## Li<sub>2</sub>AlH<sub>5</sub> in P4/mmm, No. 123
DFT-LDA results
electron band mass: 0.63 m0

## CrPd2Ni3P3 in Amm2
HSE06 hybrid DFT results
ΔE<sub>f</sub>: -0.6 eV atom⁻¹

## Y<sub>5</sub>ScN<sub>4</sub> in C2/m, No. 12
DFT (PBEsol) results
volume per atom: 17 A^3/atom

## NaAgPtH<sub>6</sub> in P312, No. 149
SevenNet-0 (machine-learned potential) results
minimum optical phonon frequency ω<sub>min</sub> at the Γ point (imaginary modes negative): -136.1 cm⁻¹

## BaSn<sub>2</sub>Te<sub>3</sub> in P-3m1, No. 164
Hartree-Fock results
calculated direct gap E<sub>g</sub>,dir: 5.027 eV

## RhPtGe in F-43m, No. 216
AM05+SOC results
DOS within ~0.2 eV of E<sub>F</sub>: 0.372 states/eV per atom
mean Fermi velocity ⟨v<sub>F</sub>⟩: 7.703 10⁵ m/s

## B<sub>3</sub>N<sub>2</sub>As in C222, No. 21
HSEsol results
calculated direct gap E<sub>g</sub>,dir: 1.568 eV

## V<sub>2</sub>SSe<sub>2</sub>Te in P3m1, No. 156
HSE06+D3(BJ) results
DOS within ~0.2 eV of E<sub>F</sub>: 0.153 states/eV per atom
spin polarization ratio near the Fermi energy: 27.26 %
maximum spin magnetic moment on a single atom: 1.663 Bohr magnetons

## CaF2 in Fm-3m, started as fluorite
r2SCAN+D3(BJ) results
remark: doubtful: it includes the strain energy of another functional's geometry
ΔE<sub>f</sub>: -4.3 eV atom⁻¹
observed: formation enthalpy -290.2 kcal/mol (298 K)

## NbPt<sub>3</sub> in Pm-3m, No. 221, (001)-plane biaxial strain: -0.5%
HSE06 hybrid DFT results
DOS within ~0.2 eV of E<sub>F</sub>: 1.088 states/eV per atom
mean Fermi velocity ⟨v<sub>F</sub>⟩: 2.863 10⁵ m/s
elastic strain energy: 0.573 meV/atom
mean biaxial stress (tension positive): -1.393 GPa

## ZnIn2Se4 in P-42m, +2% biaxial strain in the (001) plane, other dimensions held
optB88-vdW+U results
elastic strain energy: 5.060 meV/atom
mean biaxial stress (tension positive): 1.505 GPa

## delafossite LuAgO2 in R-3m
HSE06+BSE results
refractive index at 589 nm including excitonic effects: 2.332

## BeMgSn<sub>2</sub>As<sub>4</sub> in I-42m, No. 121
PET-OMAD-S (machine-learned potential) results
single-crystal elastic constant C44: 35.33 GPa
isotropic Poisson ratio (VRH): 0.293
longitudinal sound speed in the polycrystalline material: 4.353 km s⁻¹
v<sub>t</sub> (polycrystal): 2.355 km s⁻¹
Debye temperature derived from elastic moduli: 269.4 K

## Ca₄Mg₄SeSTe₆ in Pm
r2SCAN meta-GGA results
electron band mass: 0.28 m0

## MoCr<sub>7</sub> in I4/mmm, No. 139
HSE06 hybrid DFT results
minimum optical phonon frequency ω<sub>min</sub> at the Γ point (imaginary modes negative): 49.05 cm⁻¹

## chalcopyrite AgAlTe<sub>2</sub>, +1.6% axial strain in the [110] direction
DFT (PBEsol) results
minimum optical phonon frequency ω<sub>min</sub> at the Γ point (imaginary modes negative): 31.64 cm⁻¹